Simulation summary

Task: estimate the r²SCAN+rVV10 result for AgRbS₂SeZr (space group #11).
Answer: energy offset between the first and second valence bands 0.58 eV

Q: What does r²SCAN+rVV10 give for Cl₅InK₄ (space group #12)?
A: The energy offset between the first and second valence bands is 1.70 eV.

Task: estimate the r²SCAN+rVV10 result for S₂TeY₂ (space group #71).
Answer: energy offset between the first and second valence bands 0.23 eV

Task: estimate the r²SCAN+rVV10 result for Na₃PaSe₄ (space group #65).
Answer: energy offset between the first and second valence bands 0.14 eV

Q: What does r²SCAN+rVV10 give for Ba₂GaLaS₅ (space group #2)?
A: The energy offset between the first and second valence bands is 0.03 eV.

Q: What does r²SCAN+rVV10 give for AgK₂PS₄ (space group #2)?
A: The energy offset between the first and second valence bands is 0.07 eV.

Task: estimate the r²SCAN+rVV10 result for C₁₆H₁₀CdCl₂N₁₀S₂ (space group #2).
Answer: energy offset between the first and second valence bands 0.16 eV

Task: estimate the r²SCAN+rVV10 result for Br₅Cs₂Na₃ (space group #12).
Answer: energy offset between the first and second valence bands 0.05 eV